* reaction Hf(HI)N* → HfN* + HI* on Hf/N-terminated HfN(100): harmonic transition-state theory on optB88-vdW//rev-vdW-DF2 (remark: the same calculation in rev-vdW-DF2 missed its lab check on barriers; the program warned about an electronic state; freeing the products takes more than this barrier; the saddle is mainly another motion than the bond's breaking; a reactant or product has no intact minimum) log10 k_fwd (s⁻¹) at 200 °C 9.2, log10 k_fwd (s⁻¹) at 300 °C 9.7, log10 k_fwd (s⁻¹) at 400 °C 10.1